First-principles data

In2MgSe4 in I-4 by LDA (remark: doubtful: it includes the strain energy of another functional's geometry) → energy relative to the R-3m structure 13.84 meV/atom
NiTe2 in P63/mmc by RPA@r²SCAN → energy relative to the R-3m structure 78.68 meV/atom